Calculated properties

Calculations on the (010) surface plane of LiCdInSe<sub>3</sub> [Cm, #8] (4.2 Å film) with vdW-DF-C09 yield a valence band maximum below the vacuum level of 6.11 eV.

Calculations on the (10-11) surface plane of ilmenite-type zinc metagermanate (4.1 Å film) with DFT-PBEsol yield a surface energy σ of 0.78 J/m2.

With DFT-HSE06, we obtain for the (110) surface plane of Y<sub>2</sub>CoZn [Fm-3m, #225] (7.2 Å film) a WF of 3.27 eV.

With DFT-PBEsol, we obtain for MgCr<sub>3</sub>Fe<sub>2</sub>O<sub>8</sub> [R3m, #160] an average DOS within approximately ±0.4 eV of the Fermi level of 0.475 states/eV per atom, a spin polarization P close to the Fermi level of -8.64 % and a max. atomic spin moment m<sub>s</sub> of 3.339 Bohr magnetons.